compound, theory, remark, transition-state energy relative to the separately adsorbed reactants [eV]
the reaction RhCl(CO)2* + Al* → Rh(CO)2* + AlCl* on Rh(100), r2SCAN+rVV10//rev-vdW-DF2, the same calculation in rev-vdW-DF2 missed its lab check, 0.20